First-principles data

[HSEsol] Sc2Ti2O7 (space group C2/m): calculated band gap = 5.3 eV
[LDA] TaCl2I2 (space group Immm), +4.5% shear, axes [010] and [100]: calculated band gap = 1.0 eV
[PBE] HgZnBr4, 2D sheet, biaxial in-plane strain ε = +2.4%: calculated band gap = 2.1 eV
[r2SCAN] GeBiSbSe4 (space group R3m): calculated band gap = 0.4 eV
[PBE] Ti3V3Al2C4 (space group P3m1): calculated band gap = 0.0 eV
[GW (G0W0@PBE)] epsilon-FeSi (space group P213), at 12 GPa (remark: doubtful: the step to a band edge, which was taken from another method's bands, may not hold here): calculated band gap = 0.2 eV; vs lab value: FeSi (B20 (ε), P213) at ambient pressure: band gap = 0.05 eV
[PBEsol] CdZnTe2 (space group Pmn21), +2% biaxial strain in the (001) plane: calculated band gap = 0.7 eV
[PBE0@PBE] InGa3Se4 (space group P3m1), -0.75% uniaxial strain along [11-20]: calculated band gap = 2.0 eV